{"compound": "tetragonal LaBiO2S", "space_group": "I4mm", "method": "r2SCAN+rVV10", "enthalpy of formation [eV per atom]": -2.3}
{"compound": "hexagonal InTaO2", "space_group": "P6_3/mmc", "method": "r2SCAN+rVV10", "enthalpy of formation [eV per atom]": -2.1}
{"compound": "Sc3HfC2", "space_group": "P-3m1", "method": "LDA", "enthalpy of formation [eV per atom]": -0.6}
{"compound": "monoclinic TaPd10Cu4", "space_group": "C2/m", "method": "r2SCAN", "enthalpy of formation [eV per atom]": -0.1}